According to harmonic transition-state theory on RPBE//rev-vdW-DF2, the reaction Cu(CF3C(O)CC(CF3)O)* → Cu* + CF3C(O)CC(CF3)O* on Cu(111) has a log10 of the forward rate constant in s⁻¹ (200 °C) of 10.5, a log10 of the forward rate constant in s⁻¹ (300 °C) of 10.8, a log10 of the forward rate constant in s⁻¹ (400 °C) of 11.0 and a log10 of the backward rate constant in s⁻¹ (300 °C, per site at unit coverages) of 11.7. At the LAK on r²SCAN geometries level, an H on metal at an O vacancy holding two H (charge 0) in amorphous In-Zn oxide (In:Zn = 1:3) (remark: such values missed their lab check, which had only other elements; a learned potential made the glass; some sites include a lasting rearrangement of the glass) shows a size of the quadrupole coupling C_Q of ²H (mean over 8 sites) of 0.067 MHz, a size of the quadrupole coupling C_Q of ²H (lowest of 8 sites) of 0.052 MHz, a size of the quadrupole coupling C_Q of ²H (highest of 8 sites) of 0.078 MHz, a scatter (1σ) of the size of the quadrupole coupling C_Q of ²H (over 8 sites) of 0.011 MHz, a size of the quadrupole coupling C_Q of ²H (mean over the 3 sites where it's bonded to 1 In and 1 Zn) of 0.070 MHz and a size of the quadrupole coupling C_Q of ²H (mean over the 3 sites where it's bonded to 2 Zn) of 0.068 MHz.